Simulation summary

## Al1 B1 S4 Zn1 (#82)
r²SCAN results
V/N: 18.7 Å³ per atom

## Mg1 Ni1 O7 P2 (#4)
r²SCAN+U results
bulk modulus B: 57 GPa

## Hf1 S1 Se2 (#11)
r²SCAN+rVV10, without spin-orbit coupling results
effective mass of electrons: 0.31 m_0

## O1 Ti3(01-12) surface (#167)
r²SCAN results
surface energy σ: 2.24 J/m2

## MnTiO4 (Cmmm)
r²SCAN results
V/N: 9.8 Å³ per atom

## AlS (aluminum monosulfide) (#164)
time-dependent r²SCAN results
main EELS peak energy (TDDFT): 17.2 eV

## NaAgSiS3 (Cc)
revTPSS results
heat of formation: -0.67 eV per atom

## Al2 K1 Na1 Sb8 (#31)
r²SCAN+rVV10 results
heat of formation: -0.26 eV per atom

## Ag2 Mg1 Te2 (#164), temperature: 300
Boltzmann equation in r²SCAN+rVV10 results
mean fractional phonon linewidth at room temperature from r²SCAN Boltzmann transport calculations: 13.10 %

## Ge9 Li4 O20 (#88)
r²SCAN+U results
ρ: 4.51 g/cc

## C2 Ni1 U1 (#129)
r²SCAN results
heat of formation: -0.20 eV per atom

## MnTaO4 (Cmmm), (100) surface
r²SCAN results
valence band maximum below the vacuum level: 6.41 eV